Simulation summary

compound  space group  method  result
MoCrSr$_{2}$O$_{6}$  P2$_{1}$/c, no. 14  r2SCAN+U shifted to the HSE06 gap  zero-frequency electronic refractive index 2.52; electronic dielectric constant 6.35; refractive index at a wavelength of 589 nm 1.93; long-wavelength refractive-index anisotropy 0.089; birefringence value (Δn) at λ = 589 nm 0.528; photon energy at which the direct absorption coefficient reaches 1 μm⁻¹ 1.54 eV
K2AuH3  C2/c  r2SCAN shifted to the HSE06 gap  zero-frequency electronic refractive index 1.95; electronic dielectric constant 3.82; refractive index at a wavelength of 589 nm 2.12; long-wavelength refractive-index anisotropy 0.188; birefringence value (Δn) at λ = 589 nm 0.324; photon energy at which the direct absorption coefficient reaches 1 μm⁻¹ 1.85 eV
C$_{9}$H$_{20}$N$_{2}$O$_{4}$  Cmc2$_{1}$, no. 36  r2SCAN+rVV10 shifted to the HSE06 gap  zero-frequency electronic refractive index 1.57; electronic dielectric constant 2.47; refractive index at a wavelength of 589 nm 1.58; long-wavelength refractive-index anisotropy 0.075; birefringence value (Δn) at λ = 589 nm 0.080; Abbe number (ν$_{d}$) 65
KNa2PuBr6  R3  r2SCAN+rVV10 shifted to the HSE06 gap  zero-frequency electronic refractive index 1.66; electronic dielectric constant 2.76; refractive index at a wavelength of 589 nm 1.68; long-wavelength refractive-index anisotropy 0.004; birefringence value (Δn) at λ = 589 nm 0.004; Abbe number (ν$_{d}$) 44
MgMnO$_{5}$P  Cc, no. 9  r2SCAN+U shifted to the HSE06 gap  zero-frequency electronic refractive index 1.81; electronic dielectric constant 3.29; refractive index at a wavelength of 589 nm 1.86; long-wavelength refractive-index anisotropy 0.225; birefringence value (Δn) at λ = 589 nm 0.275; Abbe number (ν$_{d}$) 23
LiSrAlSb2  P3m1  r2SCAN+rVV10 shifted to the HSE06 gap  zero-frequency electronic refractive index 3.27; electronic dielectric constant 10.7; refractive index at a wavelength of 589 nm 3.87; long-wavelength refractive-index anisotropy 0.012; birefringence value (Δn) at λ = 589 nm 0.471; photon energy at which the direct absorption coefficient reaches 1 μm⁻¹ 0.88 eV
CrCaCs$_{2}$Br$_{6}$  C2/m, no. 12  r2SCAN+U+rVV10 shifted to the HSE06 gap  zero-frequency electronic refractive index 1.75; electronic dielectric constant 3.06; refractive index at a wavelength of 589 nm 1.78; long-wavelength refractive-index anisotropy 0.027; birefringence value (Δn) at λ = 589 nm 0.029; Abbe number (ν$_{d}$) 29
Ta$_{2}$Ba$_{4}$O$_{9}$  C2/c, no. 15  r2SCAN shifted to the HSE06 gap  zero-frequency electronic refractive index 1.97; electronic dielectric constant 3.89; refractive index at a wavelength of 589 nm 2.01; long-wavelength refractive-index anisotropy 0.039; birefringence value (Δn) at λ = 589 nm 0.042; Abbe number (ν$_{d}$) 36